Simulation summary

| Compound | Symmetry | Case | Method | Result | lab value |
|---|---|---|---|---|---|
| CH3F2NOS | P-1 | - | optB88-vdW | theoretical minimum direct band gap 5.082 eV | - |
| UNiSb | P63/mmc | - | MACE-MPA-0 (machine-learned potential) | C44 63.98 GPa; Poisson's ratio (Hill) 0.341 | - |
| PdIn | Pm-3m | +1.5% biaxial strain parallel to (111) | vdW-DF-cx | DOS within ~0.2 eV of EF 0.371 states/eV per atom; Fermi-surface average of vF 9.551 10⁵ m/s; average in-plane stress (σxx + σyy)/2 (tensile > 0) 2.816 GPa | - |
| SiO2 | P42/mnm | same cell size and shape as GeO2 | PBEsol | min. optical phonon freq. at Γ (imag. as negative) 217.6 1/cm; orientationally averaged electronic relative permittivity εr,∞ 3.921; directionally averaged long-wavelength refractive index 1.980; double refraction (ne − no) 0.063 | unstrained SiO2 (amorphous): electronic permittivity 2.098 (extrapolated from visible refractive index, refractive index dispersion); unstrained SiO2 (quartz (amethyst), P3121): size of the birefringence 0.009 (single crystal); unstrained SiO2 (quartz, P3121): refractive index 1.553 (at 589.3 nm, 293 K) |